Calculated properties

ditantalum nitride (Ta2N) in P4_2/mnm, No. 136, (101) surface plane by r2SCAN (remark: perhaps lowered by a distortion) -> surface formation energy 2.26 J m⁻²
KSr3Ta4O12 in Im-3, (211) surface by r2SCAN -> surface formation energy 1.38 J m⁻²
Cu4Hf3Si2 in P-62m, No. 189, (20-21) surface plane by r2SCAN -> surface formation energy 2.13 J m⁻²
AgCu2Sc3Se6 in C2/m, No. 12, (001) surface plane by r2SCAN -> surface formation energy 0.36 J m⁻²
BiO4Re in Cmcm, No. 63, (041) surface plane by r2SCAN -> surface formation energy 1.05 J m⁻²
cesium lead fluoride (CsPbF3) in P4mm, No. 99, (201) surface plane by r2SCAN+rVV10 -> surface formation energy 0.26 J m⁻²
PdZn in Cmmm, No. 65, (001) surface plane by r2SCAN -> surface formation energy 1.44 J m⁻²
BaCaN4 in C2/m, No. 12, (111) surface plane by LDA -> surface formation energy 0.47 J m⁻²